Computed values

BaZr0.905Sn0.095O3 (Pm-3m), random alloy / r2SCAN meta-GGA / energy of formation -3.49 eV per atom